Computed values

Crystal & Symmetry & Theory & Result \\
\hline
Pt-Ni-Sn compound Pt$_2$NiSn & P4/mmm, no. 123 & r²SCAN & EFG V$_{zz}$ (Ni) -2.10 ×10²¹ V/m²; (V$_{xx}$ − V$_{yy}$)/V$_{zz}$ at the Ni site 0.00; magnitude of e²qQ/h at the Ni site 8.24 MHz; highest pure quadrupole resonance frequency of nickel 4.12 MHz; EFG V$_{zz}$ (Sn) -2.12 ×10²¹ V/m²; (V$_{xx}$ − V$_{yy}$)/V$_{zz}$ at the Sn site 0.00 \\
Na$_3$MgPu$_2$S$_6$ (sodium magnesium plutonium sulfide) & C2/m, no. 12 & r²SCAN & cell volume per atom 22 A^3/atom \\
Hf3TaMn3Fe5 & P3m1 & r²SCAN & Fermi-level DOS including spin-orbit effects 0.51 per eV per atom; cohesive energy per atom with spin-orbit coupling (SOC) 5.01 eV atom⁻¹ \\
PdPt$_4$InGe (palladium platinum indium germanide) & P4/mmm, no. 123 & r²SCAN & formation energy per atom -0.5 eV atom⁻¹ \\